Calculated properties

gas-phase oxidative addition Ru(acac)2(CO) + SiH2Cl2 → RuH(SiHCl2)(acac)2(CO), acac: acetylacetonate by collision-limit rate theory on ωB97M-V//ωB97X-D3(BJ) (remark: this method missed its lab check on rates; no saddle was found, and the real rate may be far lower; may be far slower at low pressure; a second search found a slower path, over a saddle; the bond is only partly broken in the product) → log10 of the upper-bound bimolecular rate constant in cm³/(molecule·s) at 100 °C (high-pressure limit) -9.6, log10 of the upper-bound bimolecular rate constant in cm³/(molecule·s) at 200 °C (high-pressure limit) -9.5, log10 of the upper-bound bimolecular rate constant in cm³/(molecule·s) at 300 °C (high-pressure limit) -9.5, log10 of the upper-bound bimolecular rate constant in cm³/(molecule·s) at 400 °C (high-pressure limit) -9.5
metathesis reaction MoH2(O)Cl2 + BH3 → MoH3(O)Cl + BH2Cl in the gas phase by collision-limit rate theory on CCSD(T)//ωB97X-D3(BJ) (remark: not checked against measurements; no saddle was found, and the real rate may be far lower; the pair may lose H2 instead) → log10 of the upper-bound bimolecular rate constant in cm³/(molecule·s) at 100 °C (high-pressure limit) -9.2, log10 of the upper-bound bimolecular rate constant in cm³/(molecule·s) at 200 °C (high-pressure limit) -9.2, log10 of the upper-bound bimolecular rate constant in cm³/(molecule·s) at 300 °C (high-pressure limit) -9.1, log10 of the upper-bound bimolecular rate constant in cm³/(molecule·s) at 400 °C (high-pressure limit) -9.1
gas-phase protolytic ligand exchange between InF3 and CH3CH(CH3)OH forming In(CH3CH(CH3)O)F2 and HF by collision-limit rate theory on ωB97M-V//ωB97X-D3(BJ) (remark: this method missed its lab check on rates; no saddle was found, and the real rate may be far lower; the pair may be trapped as a complex) → log10 of the upper-bound bimolecular rate constant in cm³/(molecule·s) at 100 °C (high-pressure limit) -12.6, log10 of the upper-bound bimolecular rate constant in cm³/(molecule·s) at 200 °C (high-pressure limit) -12.3, log10 of the upper-bound bimolecular rate constant in cm³/(molecule·s) at 300 °C (high-pressure limit) -12.0, log10 of the upper-bound bimolecular rate constant in cm³/(molecule·s) at 400 °C (high-pressure limit) -11.9
gas-phase reaction CuI + (CH3)3CNH2 → Cu((CH3)3CNH) + HI by collision-limit rate theory on PBE0-D3(BJ)//ωB97X-D3(BJ) (remark: the same calculation in ωB97M-V missed its lab check on rates; no saddle was found, and the real rate may be far lower; the pair may be trapped as a complex) → log10 of the upper-bound bimolecular rate constant in cm³/(molecule·s) at 100 °C (high-pressure limit) -35.1, log10 of the upper-bound bimolecular rate constant in cm³/(molecule·s) at 200 °C (high-pressure limit) -29.7, log10 of the upper-bound bimolecular rate constant in cm³/(molecule·s) at 300 °C (high-pressure limit) -26.2, log10 of the upper-bound bimolecular rate constant in cm³/(molecule·s) at 400 °C (high-pressure limit) -23.7
the gas-phase ligand exchange Hf(C2H5)F3 + Zn(C2H5)2 → Hf(C2H5)2F2 + Zn(C2H5)F by collision-limit rate theory on PBE0-D3(BJ)//ωB97X-D3(BJ) (remark: not checked against measurements; no saddle was found, and the real rate may be far lower) → log10 of the upper-bound bimolecular rate constant in cm³/(molecule·s) at 100 °C (high-pressure limit) -25.1, log10 of the upper-bound bimolecular rate constant in cm³/(molecule·s) at 200 °C (high-pressure limit) -21.8, log10 of the upper-bound bimolecular rate constant in cm³/(molecule·s) at 300 °C (high-pressure limit) -19.6, log10 of the upper-bound bimolecular rate constant in cm³/(molecule·s) at 400 °C (high-pressure limit) -18.1
metathesis reaction Ta(CH3)2I3 + Al(CH3)3 → Ta(CH3)3I2 + Al(CH3)2I in the gas phase by collision-limit rate theory on PW6B95-D3(BJ)//ωB97X-D3(BJ) (remark: not checked against measurements; no saddle was found, and the real rate may be far lower; one step's saddle wasn't found in DFT) → log10 of the upper-bound bimolecular rate constant in cm³/(molecule·s) at 100 °C (high-pressure limit) -9.6, log10 of the upper-bound bimolecular rate constant in cm³/(molecule·s) at 200 °C (high-pressure limit) -9.5, log10 of the upper-bound bimolecular rate constant in cm³/(molecule·s) at 300 °C (high-pressure limit) -9.5, log10 of the upper-bound bimolecular rate constant in cm³/(molecule·s) at 400 °C (high-pressure limit) -9.5
the gas-phase abstraction TaH3Cp2 + F → TaH2Cp2 + HF by collision theory for hard spheres 5 Å across (remark: not checked against measurements; no saddle was found, and the real rate may be far lower) → log10 of the upper-bound bimolecular rate constant in cm³/(molecule·s) at 100 °C (high-pressure limit) -9.3, log10 of the upper-bound bimolecular rate constant in cm³/(molecule·s) at 200 °C (high-pressure limit) -9.2, log10 of the upper-bound bimolecular rate constant in cm³/(molecule·s) at 300 °C (high-pressure limit) -9.2, log10 of the upper-bound bimolecular rate constant in cm³/(molecule·s) at 400 °C (high-pressure limit) -9.2
abstraction reaction Al(CH3)2Cl + GeH3 → Al(CH3)2 + GeH3Cl in the gas phase by collision-limit rate theory on PW6B95-D3(BJ)//ωB97X-D3(BJ) (remark: no saddle was found, and the real rate may be far lower) → log10 of the upper-bound bimolecular rate constant in cm³/(molecule·s) at 100 °C (high-pressure limit) -23.8, log10 of the upper-bound bimolecular rate constant in cm³/(molecule·s) at 200 °C (high-pressure limit) -20.8, log10 of the upper-bound bimolecular rate constant in cm³/(molecule·s) at 300 °C (high-pressure limit) -18.8, log10 of the upper-bound bimolecular rate constant in cm³/(molecule·s) at 400 °C (high-pressure limit) -17.3
Al(CH2)(CH3)2 + HBr abstraction channel of the gas-phase Br + Al(CH3)3 reaction by collision-limit rate theory on ωB97M-V//ωB97X-D3(BJ) (remark: no saddle was found, and the real rate may be far lower; the pair may be trapped as a complex) → log10 of the upper-bound bimolecular rate constant in cm³/(molecule·s) at 100 °C (high-pressure limit) -15.1, log10 of the upper-bound bimolecular rate constant in cm³/(molecule·s) at 200 °C (high-pressure limit) -13.4, log10 of the upper-bound bimolecular rate constant in cm³/(molecule·s) at 300 °C (high-pressure limit) -12.3, log10 of the upper-bound bimolecular rate constant in cm³/(molecule·s) at 400 °C (high-pressure limit) -11.5
the gas-phase protolysis HfHF3 + H2 → HfH2F2 + HF by collision-limit rate theory on CCSD(T)//ωB97X-D3(BJ) (remark: the same calculation in ωB97M-V missed its lab check on rates; no saddle was found, and the real rate may be far lower) → log10 of the upper-bound bimolecular rate constant in cm³/(molecule·s) at 100 °C (high-pressure limit) -38.8, log10 of the upper-bound bimolecular rate constant in cm³/(molecule·s) at 200 °C (high-pressure limit) -32.3, log10 of the upper-bound bimolecular rate constant in cm³/(molecule·s) at 300 °C (high-pressure limit) -28.0, log10 of the upper-bound bimolecular rate constant in cm³/(molecule·s) at 400 °C (high-pressure limit) -25.1
the gas-phase protolysis HfF4 + (CH3)2NNH2 → Hf(CH3N(CH3)NH)F3 + HF by collision-limit rate theory on ωB97M-V//ωB97X-D3(BJ) (remark: this method missed its lab check on rates; no saddle was found, and the real rate may be far lower) → log10 of the upper-bound bimolecular rate constant in cm³/(molecule·s) at 100 °C (high-pressure limit) -17.4, log10 of the upper-bound bimolecular rate constant in cm³/(molecule·s) at 200 °C (high-pressure limit) -15.9, log10 of the upper-bound bimolecular rate constant in cm³/(molecule·s) at 300 °C (high-pressure limit) -14.9, log10 of the upper-bound bimolecular rate constant in cm³/(molecule·s) at 400 °C (high-pressure limit) -14.2
metathesis reaction TaF5 + Ga(CH3)3 → Ta(CH3)F4 + Ga(CH3)2F in the gas phase by collision-limit rate theory on PW6B95-D3(BJ)//ωB97X-D3(BJ) (remark: not checked against measurements; no saddle was found, and the real rate may be far lower) → log10 of the upper-bound bimolecular rate constant in cm³/(molecule·s) at 100 °C (high-pressure limit) -12.7, log10 of the upper-bound bimolecular rate constant in cm³/(molecule·s) at 200 °C (high-pressure limit) -11.8, log10 of the upper-bound bimolecular rate constant in cm³/(molecule·s) at 300 °C (high-pressure limit) -11.2, log10 of the upper-bound bimolecular rate constant in cm³/(molecule·s) at 400 °C (high-pressure limit) -10.7
the gas-phase protolysis NiCl2 + CH3CH(CH3)OH → Ni(CH3CH(CH3)O)Cl + HCl by collision-limit rate theory on PW6B95-D3(BJ)//ωB97X-D3(BJ) (remark: the same calculation in ωB97M-V missed its lab check on rates; no saddle was found, and the real rate may be far lower) → log10 of the upper-bound bimolecular rate constant in cm³/(molecule·s) at 100 °C (high-pressure limit) -16.3, log10 of the upper-bound bimolecular rate constant in cm³/(molecule·s) at 200 °C (high-pressure limit) -14.8, log10 of the upper-bound bimolecular rate constant in cm³/(molecule·s) at 300 °C (high-pressure limit) -13.9, log10 of the upper-bound bimolecular rate constant in cm³/(molecule·s) at 400 °C (high-pressure limit) -13.2
the gas-phase insertion IrCl(CO)3 + SiF2 → Ir(SiClF2)(CO)3 by collision theory for hard spheres 5 Å across (remark: not checked against measurements; no saddle was found, and the real rate may be far lower; may be far slower at low pressure) → log10 of the upper-bound bimolecular rate constant in cm³/(molecule·s) at 100 °C (high-pressure limit) -9.5, log10 of the upper-bound bimolecular rate constant in cm³/(molecule·s) at 200 °C (high-pressure limit) -9.5, log10 of the upper-bound bimolecular rate constant in cm³/(molecule·s) at 300 °C (high-pressure limit) -9.4, log10 of the upper-bound bimolecular rate constant in cm³/(molecule·s) at 400 °C (high-pressure limit) -9.4
gas-phase ligand exchange Hf(N(CH3)2)3Cp + Zn(C2H5)2 → Hf(N(CH3)2)2(C2H5)Cp + Zn(N(CH3)2)(C2H5) by collision-limit rate theory on PW6B95-D3(BJ)//ωB97X-D3(BJ) (remark: not checked against measurements; no saddle was found, and the real rate may be far lower; one step's saddle wasn't found in DFT) → log10 of the upper-bound bimolecular rate constant in cm³/(molecule·s) at 100 °C (high-pressure limit) -18.5, log10 of the upper-bound bimolecular rate constant in cm³/(molecule·s) at 200 °C (high-pressure limit) -16.5, log10 of the upper-bound bimolecular rate constant in cm³/(molecule·s) at 300 °C (high-pressure limit) -15.2, log10 of the upper-bound bimolecular rate constant in cm³/(molecule·s) at 400 °C (high-pressure limit) -14.2
homogeneous gas-phase protolytic reaction between Ga(CH3O)2F and CH3OH producing Ga(CH3O)3 and HF by collision-limit rate theory on PW6B95-D3(BJ)//ωB97X-D3(BJ) (remark: the same calculation in ωB97M-V missed its lab check on rates; no saddle was found, and the real rate may be far lower) → log10 of the upper-bound bimolecular rate constant in cm³/(molecule·s) at 100 °C (high-pressure limit) -14.5, log10 of the upper-bound bimolecular rate constant in cm³/(molecule·s) at 200 °C (high-pressure limit) -13.6, log10 of the upper-bound bimolecular rate constant in cm³/(molecule·s) at 300 °C (high-pressure limit) -13.0, log10 of the upper-bound bimolecular rate constant in cm³/(molecule·s) at 400 °C (high-pressure limit) -12.6